SevenNet-l3i5 (machine-learned potential) run on C4 Cr6 Hf1 N4 Ti1 [P-1] finished: K0 = 226 GPa
HSE12 run on Be1 Cl3 Cs1 [C2/m], (110) face, t_film = 7.0 Å finished: CBM depth below vacuum = 0.88 eV
r2SCAN meta-GGA run on NbFeCo4 [F-43m], neutral Nb vacancy, 24-atom cell finished: mean density of states in a window of roughly ±0.4 eV centred on EF = 1.000 states/eV per atom, spin polarization ratio near the Fermi energy = -54.46 %, total magnetization of the cell = 36.79 μ_B, largest local spin magnetic moment μ_spin = 3.103 μ_B
HSE06 hybrid DFT run on FeNi3P2 [C2/c], (110) surface, 13.5 Å film finished: calculated band gap = 0.00 eV
MS0 run on Cu3 O4 Y1 [Pm-3n] finished: mean density of states in a window of roughly ±0.4 eV centred on EF = 0.383 states/eV per atom
optB88-vdW run on ZnInNO [Pmc21], (010) surface, 5.8 Å film (remark: doubtful: the cells may differ in a second way, such as a distortion that only some of them made, so their differences needn't come from the stated change) finished: calculated minimum direct energy gap = 0.747 eV
r2SCAN-L run on Ir5 Sr1 Zn7 [C2], neutral iridium vacancy defect (next to 4 Ir and 6 Zn), 26-atom supercell finished: mean density of states in a window of roughly ±0.4 eV centred on EF = 0.536 states/eV per atom
PET-OMat-S (machine-learned potential) run on Al6 Cu7 [R-3m] (remark: without LO-TO splitting) finished: top zone-centre optical mode = 404 cm-1
HSE12s run on Cl1 I2 Rh1 [C2/m], free-standing 2D crystal, 2 ML finished: calculated band gap = 2.35 eV
MACE-MPA-0 (machine-learned potential) run on Hf3 O12 Sn1 Zn4 [P-1] (remark: doubtful: the cell and its end members may not have kept one structure) finished: energy of mixing ΔE_mix (reference states: ZnHfO3 and ZnSnO3, both in space group Pnma) = 1.304 meV per atom
BEEF-vdW run on L10 VIr [P4/mmm], tin-on-iridium substitution, on 1 of 16 sublattice sites finished: mean density of states in a window of roughly ±0.4 eV centred on EF = 0.960 states/eV per atom
HSE06 hybrid DFT run on Pt1 Si1 Zr1 [P-62m], (10-10) face, t_film = 9.5 Å finished: calculated band gap = 0.00 eV
HSE12 run on Al5 Ta1 Ti4 [P2/m] finished: mean density of states in a window of roughly ±0.4 eV centred on EF = 0.458 states/eV per atom
r2SCAN meta-GGA run on Si3 Yb1 [I4/mmm], neutral hydrogen in an interstitial position, 64-atom supercell finished: maximum change in position of a host atom = 0.275 Å
HSE06 hybrid DFT run on Cu1 Np1 O1 P1 [P4/nmm], (100) face, t_film = 3.7 Å (remark: doubtful: it includes the strain energy of another functional's geometry) finished: surface energy = 1.14 J m⁻²
HSE06 hybrid DFT run on Ba1 Ge1 Se4 Sr1 [P21/m], lead-on-germanium substitution, on 1 of 4 sublattice sites (remark: doubtful: it includes the strain energy of another functional's geometry) finished: ΔE_sub = 1.26 eV